We ran DFT-r2SCAN on the (103) surface plane of Fe2 Gd1 Ge2 (space group #139) and found that its work function is 4.0 eV. We ran an optimally tuned hybrid (PBE-based, with a spin-orbit correction) on zinc telluride (space group #186) and found that its computed excess of the least direct gap over the band gap, by the optimally tuned hybrid is 0.00 eV. When Cu1 Nb2 Si2 (space group #71) is calculated with phonons alone in r2SCAN, at 300 K, the mean free path of electrons at 300 K in r2SCAN, with any correction for spin-orbit coupling is 6.3 nm and the phonon-limited resistivity at 300 K in r2SCAN, with any correction for spin-orbit coupling is 23.46 μΩ cm. We ran r2SCAN+rVV10 on B1 Fe1 Ho1 (space group #129) and found that its volume is 15 Å³/atom. We ran DFT-r2SCAN on the (310) surface of Nb4NiGe (space group I422) (no spin) and found that its work function is 4.0 eV. When defect chalcopyrite CdIn2Te4 (space group I-4) is calculated with MPB, on r2SCAN with the gap of HSE06, the least pitch of two waveguides at 1550 nm is 1284 nm. When Bi4 Nb2 O11 (space group #2) is calculated with Meep, on r2SCAN with the gap of HSE06, the efficiency of a flat lens's zone at 532 nm is 57.1 %. Measurements on CaSO4 (anhydrite, Cmcm) find a static permittivity of 6.35 (at GHz frequency). We ran DFT-r2SCAN on gamma-calcium sulfate (space group #180) and found that its static dielectric constant is 6. As measured, Mg2SiO4 (forsterite, Pnma) has a band gap of 8.7 eV (300 K, normal-incidence specular reflectance). When Mg2SiO4 (space group Fd-3m) is calculated with DFT-r2SCAN, the computed band gap is 6.0 eV. When Co1 Pd2 Te2 (space group #72) is calculated with DFT-r2SCAN (remark: the magnetic order is undecided), the largest atomic moment is 0.43 μB, the magnetisation is 0.00 T, the size of the spin polarisation at Fermi level is 0.00 % and the lead of parallel spins over the best other order is -1 meV per magnetic atom. When BaSiP2 (space group C2/c) is calculated with DFT-r2SCAN, the volume is 25 Å³/atom. We ran r2SCANh, of the electrons alone, at long wavelengths on As2 O1 Sr4 (space group #139) and found that its birefringence is 0.077 and its refractive index is 2.528. We ran DFT-r2SCAN on Ag2 Au3 Zn3 (space group #99) and found that its volume is 16 Å³/atom. We ran DFT-r2SCAN on Fe1 Mo1 Ta4 (space group #164) and found that its volume is 17 Å³/atom. Experimentally, Mn2SiO4 (Pnma) has a static permittivity of 8.5 (ceramic, microwave frequency, sintered in N2). When manganese orthosilicate olivine is calculated with r2SCAN+U, with HSE06's ε∞, the static dielectric constant is 10. We ran isotropic Eliashberg theory in PBEsol on Al4 C5 Ta2 (space group #166) and found that its superconducting temperature by isotropic Eliashberg theory is 3.4 K. We ran r2SCAN, with independent particles on La1 Ni1 O6 Te1 (space group #5) (gap: own, wavelength: 365, period: 100, width: 30, height: 150) and found that its film's refractive index n at 365 nm is 2.29 and its film's extinction coefficient k at 365 nm is 0.38. When In1 Li1 O6 Si2 (space group #15) (temperature: 300, mass of: Li, mass: 23.0) is calculated with Boltzmann equation in r2SCAN, with Li's mass set to 23, the mean lattice thermal conductivity at 300 K by the Boltzmann equation in r2SCAN, with one element's mass changed is 6.50 W/(m K), the lattice thermal conductivity in its best direction at 300 K by the Boltzmann equation in r2SCAN, with one element's mass changed is 9.30 W/(m K), the lattice thermal conductivity in its worst direction at 300 K by the Boltzmann equation in r2SCAN, with one element's mass changed is 4.65 W/(m K), the ratio of the best direction's lattice thermal conductivity to the worst's at 300 K by the Boltzmann equation in r2SCAN, with one element's mass changed is 2.00, the mean lattice thermal conductivity with one isotope of each element at 300 K by the Boltzmann equation in r2SCAN, with one element's mass changed is 6.55 W/(m K) and the mean width of the phonons, as a share of their frequency, at 300 K by the Boltzmann equation in r2SCAN, with one element's mass changed is 2.14 %. When Ni1 O3 Ta1 (space group #2) is calculated with r2SCAN+U, the bulk modulus is 195 GPa. We ran evGW0 from r2SCAN on Cd4 Hg1 S5 (space group #160) and found that its least direct gap by evGW0 is 1.73 eV. When ZnMnCr4S8 (space group F-43m) (start: r²SCAN) is calculated with DFT (r2SCAN), the band gap of the r2SCAN run from which G0W0 starts is 1.01 eV. We ran DFT-r2SCAN on Sc3ZrCu2 (space group P4/mmm) and found that its shear modulus is 42 GPa and its Young's modulus is 108 GPa. We ran r2SCAN+rVV10 on the (11-23) surface plane of Au6 O1 Rb12 (space group #148) (remark: perhaps lowered by a distortion) and found that its surface energy is 0.2 J/m2. When AlAsO4 (space group P3121) is calculated with DFT-r2SCAN, the shear modulus is 27 GPa and the Young's modulus is 64 GPa. When Ti2ReB2 (space group P4/mbm) is calculated with DFT-r2SCAN, the density is 9.07 g/cm³, the energy above competing phases is -46 meV/atom, the cohesive energy is 6.72 eV/atom and the states at Fermi level is 0.21 per eV per atom. When Cu2 Se3 Zr1 (space group #12) is calculated with strained cells' stresses (r2SCAN+rVV10), the longitudinal modulus, as AMSET was given it is 91 GPa. When Cu1 Si2 Y1 (space group #63) is calculated with linear response in r2SCAN, the electron-phonon coupling λ in r2SCAN, with any correction for spin-orbit coupling is 0.26. We ran r2SCAN+rVV10 on silicon monotelluride (space group #36) and found that its lattice thermal conductivity in its best direction at 300 K by the Boltzmann equation in r2SCAN is 13.88 W/(m K). We ran DFT-r2SCAN on Co5 Fe4 (space group #139) and found that its ratio of the second-greatest to the greatest of the three principal plasma energies is 0.96, its share of sunlight that a flat surface absorbs is 35 %, its transmittance of daylight through a film 10 nm thick is 27 %, its plasmonic quality −ε1/ε2 at 633 nm is 0.14, its reflectance at 633 nm is 53 % and its contrast of the reflectance between polarisations at 633 nm is 0 points. We ran Boltzmann equation in the hybrid HSE06 on CrVO4-type VPO4 (space group Cmcm) (temperature: 300) (remark: without scattering by spins) and found that its mean lattice thermal conductivity at 300 K by the Boltzmann equation in HSE06 is 21.24 W/(m K), its lattice thermal conductivity in its worst direction at 300 K by the Boltzmann equation in HSE06 is 18.91 W/(m K) and its ratio of the best direction's lattice thermal conductivity to the worst's at 300 K by the Boltzmann equation in HSE06 is 1.33. We ran r2SCAN+rVV10 on Ag4(SO4)Te (space group P213) and found that its volume is 16 Å³/atom. We ran Boltzmann equation in the hybrid HSE06, with Cd's mass set to 24.3 on Be1 Cd1 Te2 (space group #122) (temperature: 300, mass of: Cd, mass: 24.3) and found that its share of the lattice thermal conductivity that is tunnelling between modes at 300 K by the Boltzmann equation in HSE06, with one element's mass changed is 1.00 %, its share of the heat-carrying phonons' scattering that is by four-phonon collisions at 300 K by the Boltzmann equation in HSE06, with one element's mass changed is 14.0 %, its free path beyond which half of the heat is carried at 300 K by the Boltzmann equation in HSE06, with one element's mass changed is 109.6 nm, its lattice thermal conductivity along a at 300 K by the Boltzmann equation in HSE06, with one element's mass changed is 15.20 W/(m K), its lattice thermal conductivity along b at 300 K by the Boltzmann equation in HSE06, with one element's mass changed is 15.20 W/(m K) and its lattice thermal conductivity along c at 300 K by the Boltzmann equation in HSE06, with one element's mass changed is 12.94 W/(m K).